Computed values

According to rev-vdW-DF2, the elementary step SiH4(ads) → SiH3(ads) + H(ads) on NiSi(111) terminated by both Ni and Si, at a 1-dimethylamino-2-propoxide precoverage of 1.9 nm⁻² (1.54 nm² cell, dmap: 1-dimethylamino-2-propoxide) (remark: the layer has a lower arrangement that the search missed) has a Si-H separation at the saddle point for the dissociating bond of 1.58 angstrom, an imaginary frequency of the transition state (magnitude, rigid slab) of 44 1/cm, a net QTAIM charge on the adsorbate in the transition state of -0.06 e and a ZPVE correction to the forward barrier height of 0.04 eV.
According to rev-vdW-DF2, the reaction SiH3Cl* → SiH2Cl* + H* on Si-terminated IrSi(011) (axes b < a < c) precovered with 4.4 PF3 per nm² (slab cell with a surface area of 1.57 nm²) has a Si-H separation at the saddle point for the dissociating bond of 1.61 angstrom, an imaginary frequency of the transition state (magnitude, rigid slab) of 23 1/cm, a net QTAIM charge on the adsorbate in the transition state of 0.10 e and a ZPVE correction to the forward barrier height of -0.01 eV.
At the rev-vdW-DF2 level, the elementary step Si3H8* + I* → SiH3SiH2SiH2* + HI* on HfSi(210) with Si termination (b < c < a setting) shows a Si-H separation at the saddle point for the dissociating bond of 2.17 angstrom, a H-I separation at the saddle point for the nascent bond of 1.80 angstrom, an imaginary frequency of the transition state (magnitude, rigid slab) of 357 1/cm, a net QTAIM charge on the adsorbate in the transition state of -1.25 e and a ZPVE correction to the forward barrier height of -0.10 eV.
At the rev-vdW-DF2 level, H loss from SiHCl3* to give SiCl3* and H* on the Si-terminated (10-12) facet of NbSi2 already carrying 16.3 F adatoms per nm² (slab cell with a surface area of 1.53 nm²) (remark: the layer has a lower arrangement that the search missed; the barrier may be too high, as the path starts above the reactants' lowest state; the surface itself rearranges; the layer rearranges into a higher form than its reference, and a lower one may exist; may include a further rebuilding of the surface) shows a Si-H separation at the saddle point for the dissociating bond of 2.15 angstrom, an imaginary frequency of the transition state (magnitude, rigid slab) of 780 1/cm, a net QTAIM charge on the adsorbate in the transition state of -0.15 e and a ZPVE correction to the forward barrier height of -0.10 eV.
At the rev-vdW-DF2 level, H loss from SiH3N(CH3)2* to give SiH2N(CH3)2* and H* on the Si-terminated (110) facet of Mo3Si already carrying 5.9 I adatoms per nm² (slab cell with a surface area of 1.35 nm²) (remark: the layer rearranges into a higher form than its reference, and a lower one may exist; getting through the layer probably has a higher barrier) shows a Si-H separation at the saddle point for the dissociating bond of 3.06 angstrom, an imaginary frequency of the transition state (magnitude, rigid slab) of 314 1/cm, a net QTAIM charge on the adsorbate in the transition state of -0.93 e and a ZPVE correction to the forward barrier height of 0.01 eV.
According to rev-vdW-DF2, SiH2Cl2* → SiHCl2* + H* on Si-terminated RhSi(011) (MnP type, b < a < c) with 10.1 F nm⁻² preadsorbed (slab cell with a surface area of 1.58 nm²) (remark: the layer has a lower arrangement that the search missed; the surface itself rearranges; counts from the reactant's rearranged layer; may include a further rebuilding of the surface) has a Si-H separation at the saddle point for the dissociating bond of 1.73 angstrom, an imaginary frequency of the transition state (magnitude, rigid slab) of 69 1/cm, a net QTAIM charge on the adsorbate in the transition state of 0.17 e and a ZPVE correction to the forward barrier height of -0.01 eV.
According to rev-vdW-DF2, SiHCH3* → SiCH3* + H* on the Si-terminated Mo5Si3(110) surface has a Si-H separation at the saddle point for the dissociating bond of 1.89 angstrom, an imaginary frequency of the transition state (magnitude, rigid slab) of 181 1/cm, a net QTAIM charge on the adsorbate in the transition state of -0.10 e and a ZPVE correction to the forward barrier height of -0.06 eV.